{"compound": "beta-Si3N4", "space_group": "P63/m", "system": "Ti on Si's site next to interstitial H, charge +1, C1 symmetry, local vibrational mode: the highest of 4, mainly a stretch of N-H", "method": "RPBE at r²SCAN's lattice", "remark": "rough, as the stretch pulls hard on its neighbours", "ω_harm [cm⁻¹]": 2445}
{"compound": "GaN", "space_group": "P63mc", "system": "wurtzite structure, in tension along [0001], other stresses relaxed", "method": "DFT-r2SCAN", "volumetric strain at a tensile strain of 1% [%]": 0.6, "volumetric strain at a tensile strain of 2.5% [%]": 1.6, "volumetric strain at a tensile strain of 5% [%]": 3.3, "volumetric strain at a tensile strain of 7.5% [%]": 5.2, "volumetric strain at a tensile strain of 10% [%]": 7.3, "volumetric strain at a tensile strain of 12.5% [%]": 9.6}
{"compound": "initially clean wurtzite ZnO(101̄0) surface after adsorption of 0.7 HF molecules per nm²", "system": "1.34 nm² cell", "method": "rev-vdW-DF2//r²SCAN+rVV10", "shift of the vacuum level from the unmodified surface, relative to the potential deep in the slab [eV]": 0.04}
{"compound": "InGaZnO₄ (amorphous)", "system": "O atom (bonded to 1 In, 1 Ga and 1 Zn; 3.11 Å from the defect) at interstitial H (charge -1; as H on metal; nearest metals Zn at 1.7 Å, Ga at 1.7 Å, Zn at 2.7 Å, Ga at 3.2 Å and Ga at 3.2 Å)", "method": "DFT-r2SCAN", "remark": "not checked against measurements; a learned potential made the glass; usually not the lowest form at this charge; without the cell's charged background, about 0.2 eV higher per unit of positive charge; with the core hole its sign may differ", "initial-state ΔBE(O 1s) vs. the O mean in the defect-free film [eV]": -0.47, "change in the atom's initial-state O 1s binding energy on introducing the defect [eV]": 0.02}
{"compound": "a-In–Ga–Zn–O with cation ratio In:Ga:Zn = 10:1:1", "system": "13 O atoms (those within 4 Å of the defect) at an O vacancy (charge +2; the missing O was bonded to 4 In; nearest metals In at 2.1 Å, In at 2.3 Å, In at 2.7 Å, In at 2.9 Å and In at 3.2 Å)", "method": "DFT-r2SCAN", "remark": "not checked against measurements; a learned potential made the glass; without the cell's charged background, about 0.2 eV higher per unit of positive charge", "mean O 1s binding energy shift in the initial-state approximation, relative to the same atoms without the defect [eV]": 0.07}
{"compound": "a free-standing (100) film of 6 cation layers cut from polar orthorhombic (Pca21) HfO2", "system": "polar axis c, with 4 H2O taken up on each face per 25 Å² cell", "method": "one-shot HSE06 on r²SCAN+rVV10 orbitals and geometries", "remark": "not checked against measurements; some molecules are loosely bound and turn easily; sensitive to the arrangement of H", "ionisation energy change ΔIE from the bare film (bulk band-edge reference, two-face average) [eV]": -2.41}
{"compound": "SiCl₂⁺ + F + 2e⁻ channel in electron ionization of gaseous SiFCl₂", "method": "B2GP-PLYP-D3(BJ)//ωB97X-D3(BJ)", "remark": "not checked against measurements", "thermodynamic threshold energy at 0 K [eV]": 14.14}
{"compound": "alpha-Al₂O₃", "system": "complex of F substituting for O and an O vacancy, charge +1, atom: Al with 4 O at 1.85 to 2.04 Å and 1 F at 1.99 Å, 1.7 Å from the defect", "method": "r²SCAN ΔSCF", "remark": "such values missed their lab check, which had only other elements", "Al 2p core-level shift relative to the perfect crystal [eV]": 0.11, "Al 2p BE shift due to initial-state effects, relative to the perfect lattice [eV]": 0.72, "final-state relaxation contribution to the Al 2p BE shift from the perfect-lattice value [eV]": -0.61}
{"compound": "MoHCl₂⁺ + Cl + 2e⁻ channel in electron ionization of gaseous MoHCl₃", "method": "CCSD(T)//ωB97X-D3(BJ)", "remark": "not checked against measurements", "thermodynamic threshold energy at 0 K [eV]": 12.60}
{"compound": "Mo₅Si₃", "space_group": "I4/mcm, #140", "system": "vacancies created by randomly removing Mo atoms, 6.2 per 100 lattice sites, or 10% of the Mo sites", "method": "DFT-PBEsol", "volumetric mass density [g/cc]": 7.81, "volumetric strain with respect to the ideal crystal with an equal number of sites (error bar of at least 0.5 percentage points) [%]": -2.1}
{"compound": "Ni single atom on suspended monolayer h-BN containing a four-atom vacancy cluster (B + 3 nearest neighbours)", "system": "where it lands, in a periodic sheet of 68 atoms", "method": "r²SCAN+rVV10", "HOMO level, with the atom-side vacuum level as zero [eV]": -4.15, "bottom empty electronic level, measured from the vacuum level on the side where the atom sits [eV]": -2.17}
{"compound": "interstitial W inside the layer in free-standing monolayer WSe2 (2H) under 4% biaxial tension", "method": "rev-vdW-DF2", "remark": "not checked against measurements", "binding energy of the free neutral atom to the sheet (positive if bound) [eV]": 5.43}